First-principles data

Formula  Space group  Case  Method  Cell volume per atom [Å^3/atom]
Cu5Ge  R32  (0001) plane strained biaxially by +1.6%  r2SCAN-L  12.6